* (010) Ba3Te4O11 surface (P-1), terminated by Ba over O, from the bulk band edges: DFT (r2SCAN) E_vac − E_VBM 4.8 eV
* (101) Ag2MgSiTe4 surface (I-42m), terminated by a half-occupied layer of Mg over Te, from the bulk band edges: hybrid DFT (HSE06) E_vac − E_VBM 5.8 eV